* V3GaC2 (P63/mmc): r²SCAN, from the optical spectrum plasma energy of the free electrons 3.55 eV
* TiOF2 (C2): DFT-r2SCAN density 3.24 g/cm³, energy above competing phases 16 meV/atom, cohesive energy 5.87 eV/atom [experiment: TiOF2 (cubic, Pm-3m): density = 3.09 g/cm³ (X-ray diffraction)]